First-principles data

NaAgIn2Te4 in I-4 by HSE06 → calculated widest gap in the density of states around EF 1.432 eV, calculated E_gap (HOMO-LUMO) 1.432 eV
(110)-oriented Ni2La3Si3 surface in Cmcm, 7.6 Å thick film by N12 (remark: doubtful: it includes the strain energy of another functional's geometry) → surface formation energy 1.37 J/m2